PtSnF6 in C2/m; r²SCAN+rVV10; electrons per atom (filled shells, F 2p): 5.6; band centre from the valence band top (filled shells, F 2p): -4.75 eV
CsInSnCl6 in P312; r²SCAN+rVV10; electrons per atom (filled shells, Cs 5p): 6.0; band centre from the valence band top (filled shells, Cs 5p): -7.03 eV; electrons per atom (filled shells, In 5s): 0.8; band centre from the valence band top (filled shells, In 5s): -7.03 eV; electrons per atom (filled shells, In 5p): 1.4; electrons per atom (filled shells, Sn 5s): 2.0
NbV4In in F-43m; r²SCAN; electrons per atom (filled shells, In 5p): 2.6; band centre from the Fermi level (filled shells, In 5p): -2.98 eV
Sr2Au6SnSi in Pmmn; r²SCAN; electrons per atom (filled shells, Au 5d): 9.7; band centre from the Fermi level (filled shells, Au 5d): -4.86 eV; electrons per atom (filled shells, Sn 5s): 1.6; band centre from the Fermi level (filled shells, Sn 5s): -8.13 eV; electrons per atom (filled shells, Sn 5p): 3.3; band centre from the Fermi level (filled shells, Sn 5p): -3.41 eV
C18H20N4O6 in P-1; r²SCAN+rVV10; electrons per atom (filled shells, N 2p): 3.7; band centre from the valence band top (filled shells, N 2p): -4.81 eV
Y2Zn5Al3 in Ibam; r²SCAN; electrons per atom (filled shells, Y 4d): 2.5; band centre from the Fermi level (filled shells, Y 4d): -2.03 eV; electrons per atom (filled shells, Zn 3d): 9.9; band centre from the Fermi level (filled shells, Zn 3d): -7.64 eV; electrons per atom (filled shells, Al 3p): 3.0; band centre from the Fermi level (filled shells, Al 3p): -2.90 eV
SrZn3Sb3 in R-3; r²SCAN+rVV10; electrons per atom (filled shells, Zn 3d): 10; band centre from the Fermi level (filled shells, Zn 3d): -7.13 eV; electrons per atom (filled shells, Sb 5s): 1.8; band centre from the Fermi level (filled shells, Sb 5s): -8.98 eV; electrons per atom (filled shells, Sb 5p): 4.5; band centre from the Fermi level (filled shells, Sb 5p): -2.11 eV
AgAuSn2Se4 in Fmm2; r²SCAN+rVV10; electrons per atom (filled shells, Ag 4d): 9.9; band centre from the Fermi level (filled shells, Ag 4d): -3.90 eV; electrons per atom (filled shells, Au 5d): 9.7; band centre from the Fermi level (filled shells, Au 5d): -3.47 eV; electrons per atom (filled shells, Sn 5s): 1.6; band centre from the Fermi level (filled shells, Sn 5s): -7.12 eV
Ba4NpZr3O12 in Im-3m; r²SCAN+U; electrons per atom (filled shells, Ba 5p): 5.9; band centre from the valence band top (filled shells, Ba 5p): -12.55 eV; electrons per atom (filled shells, Np 6d): 1.5; band centre from the valence band top (filled shells, Np 6d): -4.30 eV; electrons per atom (filled shells, Np 5f): 3.8; band centre from the valence band top (filled shells, Np 5f): -0.90 eV
LaCoIn4 in Pmma; r²SCAN; electrons per atom (filled shells, In 5s): 1.1; band centre from the Fermi level (filled shells, In 5s): -5.99 eV; electrons per atom (filled shells, In 5p): 2.0; band centre from the Fermi level (filled shells, In 5p): -3.45 eV
SrIr2In8 in Pbam; r²SCAN; electrons per atom (filled shells, Ir 5d): 8.2; band centre from the Fermi level (filled shells, Ir 5d): -2.94 eV; electrons per atom (filled shells, In 5s): 1.1; band centre from the Fermi level (filled shells, In 5s): -6.01 eV; electrons per atom (filled shells, In 5p): 2.1; band centre from the Fermi level (filled shells, In 5p): -3.64 eV
TaPd6In in P4/mmm; r²SCAN; electrons per atom (filled shells, Ta 5d): 3.6; band centre from the Fermi level (filled shells, Ta 5d): -3.80 eV; electrons per atom (filled shells, Pd 4d): 9.3; band centre from the Fermi level (filled shells, Pd 4d): -3.46 eV; electrons per atom (filled shells, In 5s): 1.2; band centre from the Fermi level (filled shells, In 5s): -6.07 eV